{"formula": "SrPtAgGa2", "sg": "P4/nmm", "case": "(100) surface plane, thickness t = 8.8 Å", "xc": "HSE06", "remark": "doubtful: it includes the strain energy of another functional's geometry", "surface energy [J/m²]": 0.9}
{"formula": "Sn4SbP2", "sg": "R-3m", "case": "(10-11) surface plane, thickness t = 3.5 Å", "xc": "HSE06", "remark": "doubtful: it includes the strain energy of another functional's geometry", "surface energy [J/m²]": 0.5}
{"formula": "CoCu2Al", "sg": "R3m", "case": "(11-20) surface, 5.2 Å film", "xc": "PBEsol", "surface energy [J/m²]": 1.8}
{"formula": "IrRh3", "sg": "I4/mmm", "case": "(100) surface plane, thickness t = 9.5 Å", "xc": "PET-MAD-S 1.6 (machine-learned potential)", "surface energy [J/m²]": 2.7}
{"formula": "Ag2Te3", "sg": "Immm", "case": "(001) surface plane, thickness t = 9.9 Å", "xc": "PBEsol", "surface energy [J/m²]": 0.2}
{"formula": "PdCuSn2", "sg": "P-3m1", "case": "(11-20) surface, 4.1 Å film", "xc": "r2SCAN", "surface energy [J/m²]": 0.9}
{"formula": "TiMo3", "sg": "P21/m", "case": "(010) surface, 6.6 Å film", "xc": "PBEsol", "surface energy [J/m²]": 3.0}
{"formula": "CoSn2", "sg": "I4/mcm", "case": "(101) surface, 6.1 Å film", "xc": "MACE-MPA-0 (machine-learned potential)", "surface energy [J/m²]": 0.8}